First-principles data

Formula & Space group & Method & Calculated direct gap Eg^dir [eV] \\
\hline
Y2MoO3(SeO3)3 & P-1 & HSE06 & 4.24 \\